| Formula | Symmetry | Case | Theory | Remark | Result |
|---|---|---|---|---|---|
| 4H-silicon carbide | - | F_{i}-O_{i} | HSE06 hybrid DFT | - | Eb (positive means attraction) for F_{i}^{1+} + O_{i}^{0} ⇌ (F_{i}-O_{i})^{1+} 1.56 eV; Eb (positive means attraction) for F_{i}^{1-} + O_{i}^{0} ⇌ (F_{i}-O_{i})^{1-} 1.23 eV |
| HfO2 | Pca21 | Ti on Hf's site next to interstitial O | HSE06 hybrid DFT | the host may rearrange around O_i(+2) | Eb (positive means attraction) for Ti_{Hf}^{0} + O_{i}^{2+} ⇌ (Ti_{Hf}-O_{i})^{2+} 0.58 eV |
| wurtzite ZnO | P63mc | Mg on Zn's site next to interstitial H | r2SCAN meta-GGA | - | Eb (positive means attraction) for Mg_{Zn}^{0} + H_{i}^{1+} ⇌ (Mg_{Zn}-H_{i})^{1+} 0.01 eV |
| α-quartz silicon dioxide | - | C_{O}-V_{O} | HSE06 hybrid DFT | C_O–v_O(0) has rearranged away from the named sites | Eb (positive means attraction) for Fermi level in the middle of the gap 0.99 eV; Eb (positive means attraction) for neutral defects 0.99 eV |
| α-beryllia | - | Li_{Be}-V_{Be} | PBE0 | Li_Be–v_Be(+2) can rearrange into a lower defect; the host may rearrange around Li_Be–v_Be(+2); Li_Be–v_Be can rearrange into a lower defect | Eb (positive means attraction) for Li_{Be}^{1+} + V_{Be}^{1+} ⇌ (Li_{Be}-V_{Be})^{2+} 0.27 eV |
| hexagonal La2O3 | P-3m1 | N on O's site next to Zr on La's site | HSE06 hybrid DFT | the host may rearrange around N_O–Zr_La(+5); N_O–Zr_La(+5) may not be converged; N_O(+4) may not be converged | Eb (positive means attraction) for N_{O}^{4+} + Zr_{La}^{1+} ⇌ (N_{O}-Zr_{La})^{5+} 0.47 eV |
| HfZrO4 | Pc | vacancy of Hf next to interstitial H, an ordered alloy | PBE0 | v_Hf can rearrange into a lower defect | Eb (positive means attraction) for V_{Hf}^{2-} + H_{i}^{1+} ⇌ (V_{Hf}-H_{i})^{1-} 1.73 eV; Eb (positive means attraction) for V_{Hf}^{4-} + H_{i}^{1+} ⇌ (V_{Hf}-H_{i})^{3-} 2.27 eV |
| wurtzite GaN | P63mc | O on N's site next to interstitial F | HSE06 hybrid DFT | O_N–F_i(+2) can rearrange into a lower defect; F_i can rearrange into a lower defect | Eb (positive means attraction) for Fermi level at the valence band maximum -0.25 eV |
| beta-Si3N4 | P63/m | Al on Si's site next to Ge on Si's site | r2SCAN meta-GGA | Al_Si–Ge_Si(-3) has rearranged away from the named sites; some electrons of Al_Si–Ge_Si(-3) may be the host's own | Eb (positive means attraction) for Al_{Si}^{1-} + Ge_{Si}^{2-} ⇌ (Al_{Si}-Ge_{Si})^{3-} -0.68 eV |
| cubic Y2O3 | Ia-3 | Ca on Y's site next to Zr on Y's site | HSE06 hybrid DFT | - | Eb (positive means attraction) for Fermi level in the middle of the gap 0.37 eV; Eb (positive means attraction) for Fermi level at the conduction band minimum -0.18 eV; Eb (positive means attraction) for neutral defects 4.89 eV |
| monoclinic zirconium dioxide | - | Sr_{Zr}-Ti_{Zr} | HSE06 hybrid DFT | the host may rearrange around Sr_Zr–Ti_Zr(0); the host may rearrange around Sr_Zr(0) | Eb (positive means attraction) for neutral defects 0.85 eV |
| α-aluminum oxide | R-3c | N_{O}-V_{Al} | HSE06 hybrid DFT | N_O–v_Al(-4) may not be converged; N_O–v_Al can rearrange into a lower defect; v_Al can rearrange into a lower defect | Eb (positive means attraction) for Fermi level at the conduction band minimum -1.21 eV |
| Si2N2O (disilicon dinitride oxide) | Cmc2_1 | Al_{Si}-B_{Si} | HSE06 hybrid DFT | - | Eb (positive means attraction) for Al_{Si}^{0} + B_{Si}^{1+} ⇌ (Al_{Si}-B_{Si})^{1+} 0.39 eV; Eb (positive means attraction) for Al_{Si}^{0} + B_{Si}^{0} ⇌ (Al_{Si}-B_{Si})^{0} 0.59 eV; Eb (positive means attraction) for Al_{Si}^{1-} + B_{Si}^{0} ⇌ (Al_{Si}-B_{Si})^{1-} 0.41 eV; Eb (positive means attraction) for Al_{Si}^{1-} + B_{Si}^{1-} ⇌ (Al_{Si}-B_{Si})^{2-} -0.64 eV |
| beta-gallium(III) oxide | C2/m | Li_{Ga}-Si_{Ga} | PBE0 | - | Eb (positive means attraction) for Li_{Ga}^{0} + Si_{Ga}^{1+} ⇌ (Li_{Ga}-Si_{Ga})^{1+} 0.46 eV; Eb (positive means attraction) for Li_{Ga}^{1-} + Si_{Ga}^{1+} ⇌ (Li_{Ga}-Si_{Ga})^{0} 0.69 eV; Eb (positive means attraction) for Li_{Ga}^{2-} + Si_{Ga}^{1+} ⇌ (Li_{Ga}-Si_{Ga})^{1-} 0.97 eV |
| rhombohedral perovskite LAO | - | F_{O}-Si_{Al} | HSE06 hybrid DFT | - | Eb (positive means attraction) for neutral defects -0.25 eV |
| tetragonal rutile stannic oxide | - | Zn_{Sn}-H_{i} | PBE0 | the host may rearrange around Zn_Sn–H_i(+1) | Eb (positive means attraction) for Zn_{Sn}^{0} + H_{i}^{1+} ⇌ (Zn_{Sn}-H_{i})^{1+} 0.85 eV |
| zinc-blende GaAs | F-43m | vacancy of As next to interstitial H | HSE06 hybrid DFT | v_As–H_i(-2) can rearrange into a lower defect; v_As–H_i can rearrange into a lower defect; v_As can rearrange into a lower defect | Eb (positive means attraction) for V_{As}^{1-} + H_{i}^{1-} ⇌ (V_{As}-H_{i})^{2-} 1.47 eV |
| HfSiO4 (hafnium orthosilicate) | I4_1/amd | Ti_{Hf}-Y_{Hf} | r2SCAN meta-GGA | - | Eb (positive means attraction) for Ti_{Hf}^{0} + Y_{Hf}^{1-} ⇌ (Ti_{Hf}-Y_{Hf})^{1-} 0.01 eV; Eb (positive means attraction) for Ti_{Hf}^{1-} + Y_{Hf}^{1-} ⇌ (Ti_{Hf}-Y_{Hf})^{2-} -0.31 eV; Eb (positive means attraction) for Ti_{Hf}^{2-} + Y_{Hf}^{1-} ⇌ (Ti_{Hf}-Y_{Hf})^{3-} -0.62 eV |
| zincblende gallium(III) phosphide | F-43m | Si_{Ga}-H_{i} | r2SCAN meta-GGA | - | Eb (positive means attraction) for Si_{Ga}^{1+} + H_{i}^{1+} ⇌ (Si_{Ga}-H_{i})^{2+} -0.31 eV; Eb (positive means attraction) for Si_{Ga}^{1+} + H_{i}^{1-} ⇌ (Si_{Ga}-H_{i})^{0} 1.11 eV |
| diamond (carbon) | - | Sn_{C}-V_{C} | HSE06 hybrid DFT | - | Eb (positive means attraction) for Fermi level at the valence band maximum 9.22 eV; Eb (positive means attraction) for Fermi level in the middle of the gap 9.53 eV; Eb (positive means attraction) for Fermi level at the conduction band minimum 11.22 eV; Eb (positive means attraction) for neutral defects 9.56 eV |
| anatase TiO2 | I41/amd | vacancy of O next to a vacancy of Ti | HSE06 hybrid DFT | the host may rearrange around v_O–v_Ti(+2); a lower state of v_O–v_Ti(+2) may be missing; the host may rearrange around v_Ti(0) | Eb (positive means attraction) for V_{O}^{2+} + V_{Ti}^{0} ⇌ (V_{O}-V_{Ti})^{2+} 0.25 eV |
| h-BN | P63/mmc | Mg on B's site next to a vacancy of B | HSE06 hybrid DFT | Mg_B–v_B(+1) can rearrange into a lower defect; Mg_B–v_B can rearrange into a lower defect; v_B can rearrange into a lower defect | Eb (positive means attraction) for Fermi level at the valence band maximum 3.28 eV |
| bixbyite indium(III) oxide | Ia-3 | V_{In}-F_{i} | PBE0 | v_In–F_i(-2) can rearrange into a lower defect; the host may rearrange around v_In–F_i(-2); v_In–F_i can rearrange into a lower defect; F_i can rearrange into a lower defect | Eb (positive means attraction) for V_{In}^{1-} + F_{i}^{1-} ⇌ (V_{In}-F_{i})^{2-} 0.46 eV |
| zinc-blende InP | F-43m | Cd on In's site next to O on P's site | r2SCAN meta-GGA | - | Eb (positive means attraction) for Cd_{In}^{1-} + O_{P}^{1+} ⇌ (Cd_{In}-O_{P})^{0} 0.69 eV |
| molybdenite (molybdenum disulphide) | P6_3/mmc | Ti_{Mo}-V_{Mo} | r2SCAN meta-GGA | Ti_Mo–v_Mo(-3) may not be converged | Eb (positive means attraction) for Ti_{Mo}^{2-} + V_{Mo}^{1-} ⇌ (Ti_{Mo}-V_{Mo})^{3-} -0.11 eV |
| diamond cubic Si | Fd-3m | S on Si's site next to interstitial N | HSE06 hybrid DFT | - | Eb (positive means attraction) for S_{Si}^{1+} + N_{i}^{0} ⇌ (S_{Si}-N_{i})^{1+} 1.86 eV; Eb (positive means attraction) for S_{Si}^{1+} + N_{i}^{1-} ⇌ (S_{Si}-N_{i})^{0} 1.62 eV |
| InGaZnO4 (IGZO) | P2/m | Li_{Zn}-V_{In}, an ordered alloy | PBE0 | Li_Zn–v_In(0) can rearrange into a lower defect; the host may rearrange around Li_Zn–v_In(0); Li_Zn–v_In can rearrange into a lower defect; the host may rearrange around v_In(0) | Eb (positive means attraction) for Li_{Zn}^{0} + V_{In}^{0} ⇌ (Li_{Zn}-V_{In})^{0} 0.92 eV |
| rocksalt magnesia | - | F_{O}-N_{O} | HSE06 hybrid DFT | F_O–N_O(+4) may not be converged | Eb (positive means attraction) for F_{O}^{1+} + N_{O}^{3+} ⇌ (F_{O}-N_{O})^{4+} -0.80 eV |
| rutile germania | P4_2/mnm | Sb_{Ge}-V_{Ge} | PBE0 | the host may rearrange around Sb_Ge–v_Ge(0); the host may rearrange around v_Ge(-1); v_Ge can rearrange into a lower defect | Eb (positive means attraction) for Sb_{Ge}^{1+} + V_{Ge}^{1-} ⇌ (Sb_{Ge}-V_{Ge})^{0} 1.09 eV |
| wurtzite AlN | P63mc | Ge on Al's site next to Sc on Al's site | HSE06 hybrid DFT | some electrons of Ge_Al–Sc_Al(-2) may be the host's own | Eb (positive means attraction) for Ge_{Al}^{1-} + Sc_{Al}^{0} + e⁻ ⇌ (Ge_{Al}-Sc_{Al})^{2-} 0.34 eV |